cubic aluminum monophosphide (space group No. 216), temperature: 300, grain: 20 by Boltzmann equation in PET-MAD, on a structure that the potential relaxed and DFT didn't => direction-averaged κL for 20 nm grains at 300 K from the phonon BTE with an MLIP 14.85 W/m-K